Formula; Symmetry; Case; Theory; Remark; Work function [eV]; measured
PtNiGeSi; Pmn21; (100) surface, 7.1 Å film; DFT-PBEsol; -; 4.82; -
(112̄0)-oriented WC-type TaC surface; -; 9.1 Å thick film; DFT-PBE; -; 4.11; TaC (Fm-3m): work function = 3.7 eV (approximate, in vacuum)
Ge₅SiAsP₅; -; neutral P-site vacancy (site 2 of 5) in a sheet, supercell size: 36 atoms; DFT-PBE; doubtful; 4.99; -
(0001)-oriented Fe₃Ni₂ surface; #166; 8.1 Å thick film; DFT-PBEsol; -; 3.89; -
AuCuSn2; P-6m2; (11-20) surface, 4.2 Å film; DFT-PBEsol; -; 4.44; -
B6N3As2P; P31m; (10-10) surface, 4.5 Å film; DFT-PBEsol; -; 5.33; -
(110)-oriented B2 TiZn surface; #221; 6.6 Å thick film; WC; -; 4.41; -
(100)-oriented LiLaVO₄ surface; #129; 7.6 Å thick film; DFT-PBE; -; 2.84; -
YCI; #12; isolated sheet, 2-layer slab; PBE+D3(BJ); -; 4.36; -
(100)-oriented AlB₂N₂P surface; #44; 6.4 Å thick film; DFT-r2SCAN; -; 4.24; -
C; -; isolated sheet; MS2; -; 4.02; -
(112̄0)-oriented ScAuGa surface; #186; 8.9 Å thick film; DFT-r2SCAN; -; 4.41; -